DFT results

In experiments on Nb3B4 (Immm), the band gap is 0 eV (metallic, no gap). r²SCAN gives Nb3B4 [Immm] a computed electronic band gap of 0.0 eV. PBE gives CsGaS2-mC16 [C2/c] a ρ_calc of 3.34 g/cm^3, an energy relative to competing phases of -62 meV atom⁻¹ and a cohesive energy of the solid of 3.44 eV per atom. r²SCAN predicts that CaEuSi4 [P-3m1] has a shear modulus of elasticity of 39 GPa and an E of 97 GPa. HSE06 gives NaCu2P [R-3m] an average volume per atom of 23 A^3/atom. r²SCAN predicts that CsKCrI4 [P4_2/mmc] has a net spin moment of 0.0 Bohr magnetons per atom. r²SCAN+U fit to orders, Monte Carlo gives CoFeF6 [P-1] a T_N from exchange constants fitted to spin-configuration energies of 516 K. r²SCAN+U+rVV10 gives NaCrPO4 [I-4] an E_f of -2.3 eV per atom. r²SCAN gives Hf3Pb2C2 [R-3m] an E_f of -0.7 eV per atom. r²SCAN gives ordered K0.5Na0.5CrTe2 [Imma] a ρ_calc of 5.08 g/cm^3, an energy relative to competing phases of 60 meV atom⁻¹ and a cohesive energy of the solid of 2.98 eV per atom. r²SCAN predicts that Sr12(O2)13 [P-1] has a computed electronic band gap of 0.6 eV. r²SCAN fit to orders gives CrThN3 [P4mm] (transition: Néel) a paramagnetic Curie temperature θ_p by total-energy mapping of magnetic orders of -208 K, a magnon bandwidth from energy mapping of 177 meV and a spin-wave velocity v_sw from exchange constants fitted to different magnetic orders of 55.9 km s⁻¹. r²SCAN predicts that DyRhTe [F-43m] (remark: 4f moments left out) has a net spin moment of 0.0 Bohr magnetons per atom. r²SCAN linear response gives Cs2CoPdF6 [I4/mmm] (transition: Curie) a θ_CW (linear response) of -534 K, a spin-wave bandwidth (linear response) of 183 meV and a spin wave stiffness coefficient calculated by the linear-response method of 2025 meV Å². r²SCAN predicts that HfCo4Si2 [P4_2/mnm] has a largest site-resolved magnetic moment of 1.46 Bohr magnetons, a magnetisation μ_0M of 0.73 T, a magnitude of the spin polarisation P at the Fermi energy of 22 % and a min(E_non-FM) − E_FM of 16 meV per magnetic atom. r²SCAN predicts that CaLuRu4Ge4 [P4/mmm] has a ρ_calc of 8.55 g/cm^3, an energy relative to competing phases of 3 meV atom⁻¹, a cohesive energy of the solid of 5.31 eV per atom and an electronic DOS g(E_F) of 0.48 per eV per atom. HSE06 predicts that ThI2F2 [I-42d] has a computed electronic band gap of 4.1 eV.